| crystal | case | method | remark | result |
|---|---|---|---|---|
| amorphous HfO2 film surface with an areal OH density of 6.7/nm² | reaction HfCl4 → HfCl3* + Cl* at a full inhibitor layer of methanethiol (bound by MeSH + OH* → CH3S* + H2O; 3.3 per nm²), 1.19 nm² surface unit cell, gas-phase pressure of 10 Pa | transition-state theory on HSE06-D3(BJ)//r2SCAN+rVV10 | not checked against measurements; from a constrained structure, not a true saddle; one patch of a glass that a learned potential made; the constraint may raise the top; the product can fall back, so it assumes a further step that takes 1 s; with estimated vibrations | log10 of the net rate per site in s⁻¹, ignoring competing reactions (150 °C) -0.3; log10 of the net rate per site in s⁻¹, ignoring competing reactions (250 °C) -0.2; log10 of the net rate per site in s⁻¹, ignoring competing reactions (350 °C) -0.3 |
| amorphous SiO2 film surface with an areal OH density of 4.1/nm² | reaction O-[C3H9Si]* + Ni(dmap)2 → O-Ni(dmap)* + [C3H9Si]dmap (Ni(dmap)2 = bis(1-dimethylamino-2-propoxo)nickel) at a full inhibitor layer of (dimethylamino)trimethylsilane (bound by SiMe3(NMe2) + H* → SiC3H9* + C2H7N; 2.8 per nm²), less one molecule per cell,, 1.45 nm² surface unit cell, gas-phase pressure of 10 Pa | transition-state theory on r2SCAN+rVV10 | not checked against measurements; its electronic state is in doubt; one patch of a glass that a learned potential made; the slab has a lower form; with estimated vibrations | log10 of the net rate per site in s⁻¹, ignoring competing reactions (150 °C) -28.2; log10 of the net rate per site in s⁻¹, ignoring competing reactions (250 °C) -23.9; log10 of the net rate per site in s⁻¹, ignoring competing reactions (350 °C) -20.9 |
| Cu(110) (clean surface) | reaction [C6H6N]* + MoO2Cl2 → Cl* + [C6H6N]MoO2Cl at a full inhibitor layer of aniline (bound by aniline → C6H6N* + ½ H2; 3.7 per nm²), 1.08 nm² surface unit cell, gas-phase pressure of 10 Pa | transition-state theory on rev-vdW-DF2//r2SCAN+rVV10 | not checked against measurements; from a constrained structure, not a true saddle; the top may be a constrained point on the way into the layer; with estimated vibrations | log10 of the net rate per site in s⁻¹, ignoring competing reactions (250 °C) -1.8; log10 of the net rate per site in s⁻¹, ignoring competing reactions (400 °C) -1.5; log10 of the net rate per site in s⁻¹, ignoring competing reactions (550 °C) -1.3 |
| clean TiN(100) | reaction [C5H7O2]* + MoF6 → F* + [C5H7O2]MoF5* at a full inhibitor layer of acetylacetone (enol) (bound by Hacac → C5H7O2* + ½ H2; 3.4 per nm²), 1.78 nm² surface unit cell, gas-phase pressure of 10 Pa | transition-state theory on rev-vdW-DF2//r2SCAN+rVV10 | not checked against measurements; each molecule is taken to wait as the bound ion; from a constrained structure, not a true saddle; its electronic state is in doubt; the adsorbed precursor is ionized, so this holds only at about one per cell; the final products' energy is unknown; with estimated vibrations | log10 of the net rate per site in s⁻¹, ignoring competing reactions (250 °C) -19.8; log10 of the net rate per site in s⁻¹, ignoring competing reactions (400 °C) -13.1; log10 of the net rate per site in s⁻¹, ignoring competing reactions (550 °C) -10.2 |
| (2×1)-O/W(110) with 1/2 ML of O at 3-fold sites | reaction Hf(NMe2)4 → Hf(NMe2)3* + NMe2* (Hf(NMe2)4 = tetrakis(dimethylamido)hafnium) at a full inhibitor layer of aniline (bound by aniline → C6H6N* + ½ H2; 3.5 per nm²), less one molecule per cell,, 1.70 nm² surface unit cell, gas-phase pressure of 10 Pa | transition-state theory on r2SCAN+rVV10 | not checked against measurements; from a constrained structure, not a true saddle; the product can fall back, so it assumes a further step that takes 1 s; with estimated vibrations | log10 of the net rate per site in s⁻¹, ignoring competing reactions (150 °C) -15.5; log10 of the net rate per site in s⁻¹, ignoring competing reactions (250 °C) -16.4; log10 of the net rate per site in s⁻¹, ignoring competing reactions (350 °C) -17.0 |
| bare Ru(0001) | reaction Ru(tmm)(CO)3 → C7H5O3Ru* + H* (by C-H scission; Ru(tmm)(CO)3 = tricarbonyl(trimethylenemethane)ruthenium) at a full inhibitor layer of hexafluoroacetylacetone (enol) (bound by Hhfac → C5HO2F6* + ½ H2; 2.5 per nm²), 1.57 nm² cell, gas at 10 Pa | transition-state theory on rev-vdW-DF2//r2SCAN+rVV10 | not checked against measurements; assumes that the H is carried off; the inhibitors move aside, over an unknown barrier; with estimated vibrations | log10 of the net rate per site in s⁻¹, ignoring competing reactions (150 °C) -14.8; log10 of the net rate per site in s⁻¹, ignoring competing reactions (250 °C) -12.2; log10 of the net rate per site in s⁻¹, ignoring competing reactions (350 °C) -10.4 |